compound	system	method	remark	total electron ionization cross section at 100 eV [Å²]	total electron ionization cross section at 200 eV [Å²]	total electron ionization cross section at 500 eV [Å²]	total electron ionization cross section at 1000 eV [Å²]
gaseous Ni(OH)(hfac)	name: (hexafluoroacetylacetonato)(hydroxo)nickel	binary-encounter-Bethe (BEB) theory on Hartree-Fock orbitals with an ωB97M-V threshold	not checked against measurements; its ionization threshold is unsure	18.5	17.2	11.6	7.46
gaseous GaBr3	name: gallium tribromide	binary-encounter-Bethe (BEB) theory on G0W0 levels//ωB97X-D3(BJ)	not checked against measurements	14.0	10.8	6.34	3.88
gaseous SiF2ClI	name: chlorodifluoroiodosilane	binary-encounter-Bethe (BEB) theory on G0W0 levels//ωB97X-D3(BJ)	not checked against measurements	12.1	9.67	5.76	3.51
gaseous WCl5(OSiMe3)	name: pentachloro(trimethylsiloxo)tungsten	binary-encounter-Bethe (BEB) theory on Hartree-Fock orbitals with an ωB97M-V threshold	not checked against measurements	30.5	24.0	14.0	8.46
gaseous Zr(CF3)(OMe)3	name: trimethoxo(trifluoromethyl)zirconium	binary-encounter-Bethe (BEB) theory on G0W0 levels//ωB97X-D3(BJ)	not checked against measurements	23.9	20.3	12.6	7.81
gaseous ZrF4(SMe2)	name: (dimethyl sulfide)tetrafluorozirconium	binary-encounter-Bethe (BEB) theory on G0W0 levels//ωB97X-D3(BJ)	not checked against measurements	17.7	15.1	9.41	5.85
gaseous BCl2(O2CH)	name: dichloro(formato)borane	binary-encounter-Bethe (BEB) theory on G0W0 levels//ωB97X-D3(BJ)	not checked against measurements	12.5	10.2	6.13	3.74
gaseous Mo(iPr)F5	name: pentafluoro(isopropyl)molybdenum	binary-encounter-Bethe (BEB) theory on G0W0 levels//ωB97X-D3(BJ)	not checked against measurements	18.3	15.9	10.1	6.35
gaseous SiMe3(NCO)	name: (isocyanato)trimethylsilane	binary-encounter-Bethe (BEB) theory on G0W0 levels//ωB97X-D3(BJ)	not checked against measurements	16.7	13.4	7.87	4.78
gaseous TiCl2(OMe)2	name: dichlorodimethoxotitanium	binary-encounter-Bethe (BEB) theory on G0W0 levels//ωB97X-D3(BJ)	not checked against measurements	19.4	15.6	9.30	5.67
gaseous Sn(CH2SiMe3)Cl3	name: trichloro(trimethylsilylmethyl)tin	binary-encounter-Bethe (BEB) theory on G0W0 levels//ωB97X-D3(BJ)	not checked against measurements	27.9	21.4	12.2	7.27
gaseous BCl2(OEt)	name: dichloro(ethoxy)borane	binary-encounter-Bethe (BEB) theory on G0W0 levels//ωB97X-D3(BJ)	not checked against measurements	15.0	11.9	6.99	4.24